* CuTaF6 (space group R-3, no. 148): r2SCAN elastic constant (C11) 24.6 GPa, elastic constant (C12) 4.8 GPa, elastic constant (C13) 15.0 GPa, elastic constant (C33) 38.4 GPa, elastic constant (C44) 11.9 GPa, elastic constant (C14) -5.2 GPa
* Sc5TiAg4 (space group P4/mmm): r2SCAN mean Bader charge (Sc) 1.43 e, mean Bader charge (Ti) -0.92 e, mean Bader charge (Ag) -1.56 e
* KLi2SbS4 (space group I-42m, no. 121): r2SCAN electron density of states mass 0.75 m_e, effective density of conduction states at 300 K 1.6e+19 per cm³, distance to the next conduction band 1.67 eV, hole mass 2.6 m_e, hole density of states mass 3.7 m_e, effective density of valence states at 300 K 1.8e+20 per cm³
* Hf2Co2PdAl5 (space group P4/mbm): r2SCAN states at the Fermi level per eV per atom of its element (Hf 5d) 0.47, states at the Fermi level per eV per atom of its element (Co 3d) 0.42, states at the Fermi level per eV per atom of its element (Pd 4d) 0.25, states at the Fermi level per eV per atom of its element (Al 3p) 0.21
* AgSbOS (space group Pbcm, no. 57): r2SCAN hole mass (along c) 1.4 m_e, hole mass (along b) 3.1 m_e, hole mass (along a) 9.9 m_e
* AgZn2AlSe4 (space group I-42m): r2SCAN band centre from the valence band top (filled shells, Se 4p) -2.68 eV
* ordered CsTe0.5S1.5 (space group P21/c, no. 14): r2SCAN+rVV10 mean electron effective mass 3.20 electron masses
* Hf2AlSn (space group P21/m, no. 11): r2SCAN electrons per atom (filled shells, Hf 5d) 3.2, band centre from the Fermi level (filled shells, Hf 5d) -1.89 eV, electrons per atom (filled shells, Al 3p) 2.4, band centre from the Fermi level (filled shells, Al 3p) -2.95 eV, electrons per atom (filled shells, Sn 5s) 1.2, band centre from the Fermi level (filled shells, Sn 5s) -8.36 eV
* Cs2IrCl2F4 (space group I4/mmm): r2SCAN+rVV10 net magnetic moment 0.11 μB per atom
* NaCl·2H2O (space group P21/c, no. 14): r2SCAN+rVV10 elastic constant (C11) 31.6 GPa, elastic constant (C12) 14.8 GPa, elastic constant (C13) 16.7 GPa, elastic constant (C22) 38.9 GPa, elastic constant (C23) 18.7 GPa, elastic constant (C33) 36.5 GPa
* MgZn12 (space group I4/mmm, no. 139): r2SCAN mean Bader charge (Mg) 1.62 e, mean Bader charge (Zn) -0.13 e
* DyFe2B2 (space group I4/mmm): r2SCAN resistivity times mean free path along worst axis 19.6 ×10⁻¹⁶ Ω m², spin polarisation of current 74 %